DFT results

Q: What does PET-OMat-S (machine-learned potential) give for silver on the magnesium site (Ag_Mg) (next to 6 Mg, 4 Sr and 2 Zn) in SrMg4Zn in Pmma, No. 51 (1 in 16)?
A: The substitution energy is -0.13 eV.

Task: estimate the r²SCAN+D3(BJ)-ATM result for lithium on the palladium site (Li_Pd) in CaPd4Sn2 in I4/mcm, No. 140 (1 in 16) (remark: doubtful: it includes the strain energy of another functional's geometry).
Answer: substitution energy 0.02 eV

Q: What does r²SCAN+SOC give for tin on the vanadium site (Sn_V) in V2MoIr in Fm-3m, No. 225 (1 in 16)?
A: The substitution energy is 1.02 eV.

Q: What does r²SCAN+rVV10 give for iridium on the rhodium site (Ir_Rh) in RhTe6I3 in R-3c, No. 167 (1 in 4)?
A: The substitution energy is 0.28 eV.

Task: estimate the DFT-r2SCAN result for bismuth on the germanium site (Bi_Ge) (site 2 of 2) in MgSnGe2O6 in R3, No. 146 (1 in 8) (remark: doubtful).
Answer: substitution energy 4.15 eV

Q: What does WC give for tellurium on the chlorine site (Te_Cl) in Sr3SiCl2 in C2/m, No. 12 (1 in 10) (remark: doubtful: it includes the strain energy of another functional's geometry)?
A: The substitution energy is 0.93 eV.

Task: estimate the DFT (LDA) result for nickel on the palladium site (Ni_Pd) in PdCu7 in Fm-3m, No. 225 (1 in 4) (remark: doubtful: it includes the strain energy of another functional's geometry).
Answer: substitution energy 0.28 eV

Q: What does DFT-HSE06 give for rhenium on the magnesium site (Re_Mg) in B8 magnesium telluride (1 in 18) (remark: doubtful: it includes the strain energy of another functional's geometry)?
A: The substitution energy is 4.50 eV.

Task: estimate the r²SCAN+SOC result for tantalum on the scandium site (Ta_Sc) (next to 7 Ga) in Sc4PdGa3 in Pmm2, No. 25 (1 in 16) (remark: doubtful: it includes the strain energy of another functional's geometry).
Answer: substitution energy 1.39 eV

Q: What does DFT-r2SCAN give for Al substituting for Ni in RhNiP in P4/nmm (1 in 8)?
A: The substitution energy is 1.66 eV.

Q: What does PET-OMat-S (machine-learned potential) give for nickel on the aluminum site (Ni_Al) (12-fold site) in φ-Mn3Al10 (1 in 20)?
A: The substitution energy is -0.14 eV.

Task: estimate the DFT-PBEsol result for tungsten on the chromium site (W_Cr) in CrFeIr2 in Pmm2, No. 25 (1 in 8) (remark: doubtful: the cells may be in different spin or electronic states, so their differences needn't come from the stated change).
Answer: substitution energy 0.01 eV